DFT results

| formula | system | functional | result |
|---|---|---|---|
| the 180° domain wall on (10-10) in R3c LiNbO3 | the X wall, at -2% biaxial strain across the polar axis | r²SCAN+rVV10 | average bond length of Li in the domain interior 2.092 angstrom; average bond length of Nb in the domain interior 1.998 angstrom; mean Li bond length at the domain wall 2.108 angstrom; mean Nb bond length at the domain wall 1.986 angstrom; mean Li bond length at the transition state for domain-wall motion 2.092 angstrom; mean Nb bond length at the transition state for domain-wall motion 1.985 angstrom |
| LiTaO₃ (space group R3c), 180° domain boundary on (112̄0) | the Y wall, at -3% biaxial strain across the polar axis | r²SCAN+rVV10 | average bond length of Li in the domain interior 2.080 angstrom; average bond length of Ta in the domain interior 1.982 angstrom; mean Li bond length at the domain wall 2.090 angstrom; mean Ta bond length at the domain wall 1.975 angstrom; mean Li bond length at the transition state for domain-wall motion 2.054 angstrom; mean Ta bond length at the transition state for domain-wall motion 1.974 angstrom |